DFT results

With PET-OMat-S (machine-learned potential), we obtain for tetragonal Ti$_3$MoRu$_2$ (space group P4/mmm, #123) (at the lattice parameters of Zr$_3$MoRu$_2$) a minimum optical phonon frequency ω$_{min}$ at the Γ point (imaginary modes negative) of 62.67 cm-1.
Calculations on trigonal Ga$_2$TeS (space group P$\bar{3}$m1, #164) (under +4.5% shear between [1$\bar{1}$00] and [0001]) with rVV10 yield a minimum optical phonon frequency ω$_{min}$ at the Γ point (imaginary modes negative) of 14.53 cm-1.
With r²SCAN, we obtain for trigonal Mg$_2$Hg$_4$STe$_5$ (space group P3m1, #156) a minimum optical phonon frequency ω$_{min}$ at the Γ point (imaginary modes negative) of 14.53 cm-1.
With GGA-PBEsol, we obtain for orthorhombic Ta$_2$W$_2$CN$_3$ (space group Pmm2, #25) a minimum optical phonon frequency ω$_{min}$ at the Γ point (imaginary modes negative) of 131.0 cm-1, an e-ph coupling constant of 0.529 and an electron MFP at 300 K of 7.290 nm.